Calculated properties

* Cu2Au2InSb (Imm2): r²SCAN (remark: doubtful: the cell and its end members may not have kept one structure) energy of mixing from Cu4InSb and Au4InSb in the F-43m structure -28.85 meV/atom